When the reaction Cr* + F* + CH4(g) → Cr(CH3)* + HF(g) at a top Cr atom (originally bonded to 5 F) on 5-fold site on the CrF₃(01-12) surface (1.27 nm² supercell) is calculated with r²SCAN+rVV10 (remark: not checked against measurements), the energy change on ligand uptake is 2.06 eV.

When a Zn atom (bonded to 4 O; 3.40 Å from the defect) at an O vacancy holding one H (charge +1; as H on metal; the missing O was bonded to 2 Ga and 2 Zn; nearest metals Ga at 1.8 Å, Ga at 1.9 Å, Zn at 2.5 Å, Zn at 2.7 Å and Zn at 3.3 Å) in amorphous mixed oxide of indium, gallium and zinc in the atomic proportions 1:1:4 is calculated with LAK on r²SCAN geometries (remark: such values missed their lab check; a learned potential made the glass; includes a lasting rearrangement of the glass), the nuclear quadrupole coupling constant C_Q of ⁶⁷Zn is 14.0 MHz.

When the band of the In-O stretch of OH bonded to Al and In (mixed with the bend of OH bonded to Al and In; the lower in wavenumber of 2 such; one mode per cell) at the reacting site before the step O-H* + O-AlMe2* → (O)2AlMe* + CH4 (earlier: AlMe3 monomer binds at O-H and loses Me as CH4) on amorphous InGaZnO4 with 6.9 OH per nm² (1.2 nm² cell) is calculated with r²SCAN+rVV10 (remark: one small patch, and a learned potential made the glass; noisy force constants; less sure, as it couples to atoms that were held), the assigned motion's contribution to the vibrational band is 44 %.

When the aqueous cleavage of the Si-N bond of Si(OSiH3)2(NH2)-NHSiH3 (a cluster model of silicon oxynitride) by H2PO4⁻ (3 further explicit waters, etchant at 1 mol/L, associative path) is calculated with ωB97M-V/SMD//B3LYP-D4 (remark: this method missed its lab check; probably overstates the barrier, as another protonated group would leave first; ωB97M-V's Si-N barriers are far below those from measured etch rates), the gas-phase electronic energy component of the Gibbs free energy of activation at 25 °C is 113.5 kJ mol⁻¹, the implicit solvation term in ΔG‡ (25 °C) is -61.8 kJ mol⁻¹, the zero-point energy contribution to the Gibbs free energy of activation at 25 °C is -6.0 kJ mol⁻¹, the thermal enthalpy correction to ΔG‡ (excluding ZPE) at 25 °C is 0.6 kJ mol⁻¹ and the entropic contribution (−TΔS‡) to the Gibbs free energy of activation at 25 °C is -2.2 kJ mol⁻¹.

When aqueous-phase [AsO(C₆H₄O₂)]− (trigonal pyramidal, singlet, ligand bound by 2 phenolic O; ligand, in any protonation state: catecholate) is calculated with B3LYP-D4/C-PCM with no outer waters, the bond length As–O(phenolic) is 1.934 Å and the As–O(oxo) bond distance is 1.681 Å.

When F_N in GaN (gallium mononitride) (C1 geometry, q = 0) is calculated with PBEsol at r²SCAN's lattice, the average distance between the defect F atom and 2 neighboring Ga atoms is 1.958 Å.

When gas-phase decomplexation of pyridine from Mo(CO)₅(py) (py: pyridine) is calculated with r²SCAN-D4//ωB97X-D3(BJ) (remark: not checked against measurements), the bond cleavage energy at 0 K is 1.45 eV.

We ran RPBE on rescaled r²SCAN geometries on a free-standing (100) nanofilm (thickness 1.35 nm) of HfN (hafnium(III) nitride) in Fm-3m (6-atomic-layer-thick film) (remark: this method missed its lab check on elements' work functions) and found that its WF is 2.08 eV.